Simulation summary

We ran DFT (r2SCAN) on LaY2Pd (space group P4/mmm) and found that its Vzz(Pd) is -1.47 ×10²¹ V/m², its quadrupole asymmetry parameter for palladium is 0.00, its size of the Pd NMR quadrupolar coupling CQ is 23.4 MHz and its highest-frequency Pd NQR line is 7.03 MHz.
When Sr2PtAgIn4 (space group Amm2) is calculated with DFT (r2SCAN), the Vzz(Pt) is -11.9 ×10²¹ V/m² and the quadrupole asymmetry parameter for platinum is 0.94.
We ran DFT (r2SCAN) on La5Ir2Sn2 (space group Cmce) and found that its Vzz(Ir) is -35.2 ×10²¹ V/m², its quadrupole asymmetry parameter for iridium is 0.44, its size of the Ir NMR quadrupolar coupling CQ is 695 MHz and its highest-frequency Ir NQR line is 359 MHz.
We ran DFT (r2SCAN) on Ba4SrZn (space group P4/mmm) and found that its Vzz(Sr) is -2.33 ×10²¹ V/m², its size of the Sr NMR quadrupolar coupling CQ is 17.2 MHz, its highest-frequency Sr NQR line is 2.86 MHz, its Vzz(Zn) is 1.79 ×10²¹ V/m², its size of the Zn NMR quadrupolar coupling CQ is 5.29 MHz and its highest-frequency Zn NQR line is 1.59 MHz.
When LaPt6B2 (space group P6/mmm) is calculated with DFT (r2SCAN), the Vzz(Pt) is 21.2 ×10²¹ V/m² and the quadrupole asymmetry parameter for platinum is 0.15.
We ran DFT (r2SCAN) on LaScPt2Zn2 (space group P-3m1) and found that its Vzz(Pt) is 28.5 ×10²¹ V/m² and its quadrupole asymmetry parameter for platinum is 0.00.
We ran DFT (r2SCAN) on Sr4IrGa (space group C2/c) and found that its Vzz(Ir) is -26.3 ×10²¹ V/m², its quadrupole asymmetry parameter for iridium is 0.17, its size of the Ir NMR quadrupolar coupling CQ is 519 MHz and its highest-frequency Ir NQR line is 261 MHz.
When Pd8PtTe2 (space group C2/m) is calculated with DFT (r2SCAN), the Vzz(Pt) is 6.44 ×10²¹ V/m² and the quadrupole asymmetry parameter for platinum is 0.34.
When LaPt2Ag2 (space group I4/mmm) is calculated with DFT (r2SCAN), the Vzz(Pt) is -29.0 ×10²¹ V/m² and the quadrupole asymmetry parameter for platinum is 0.00.
We ran DFT (r2SCAN) on CaPdPtGe2 (space group P4/nmm) and found that its Vzz(Pt) is -2.92 ×10²¹ V/m² and its quadrupole asymmetry parameter for platinum is 0.00.
We ran DFT (r2SCAN) on SrPt2CuSi2 (space group P-3m1) and found that its Vzz(Pt) is 9.10 ×10²¹ V/m² and its quadrupole asymmetry parameter for platinum is 0.00.
When MgIr2Ga (space group P4/mmm) is calculated with DFT (r2SCAN), the Vzz(Ir) is -1.16 ×10²¹ V/m² and the quadrupole asymmetry parameter for iridium is 0.00.
When Cr5MnIr6 (space group Immm) is calculated with DFT (r2SCAN), the Vzz(Mn) is -0.80 ×10²¹ V/m², the quadrupole asymmetry parameter for manganese is 0.36, the size of the Mn NMR quadrupolar coupling CQ is 6.41 MHz and the highest-frequency Mn NQR line is 1.88 MHz.
When Ca3PtGa3Si2 (space group P-62m) is calculated with DFT (r2SCAN), the Vzz(Pt) is 1.76 ×10²¹ V/m² and the quadrupole asymmetry parameter for platinum is 0.00.
When AuTa2Se6 (space group C2/m) is calculated with r2SCAN+rVV10, the Vzz(Au) is 15.0 ×10²¹ V/m², the quadrupole asymmetry parameter for gold is 0.21, the size of the Au NMR quadrupolar coupling CQ is 198 MHz and the highest-frequency Au NQR line is 99.6 MHz.
We ran DFT (r2SCAN) on ScPtZn4 (space group P6/mmm) and found that its Vzz(Pt) is -4.10 ×10²¹ V/m² and its quadrupole asymmetry parameter for platinum is 0.00.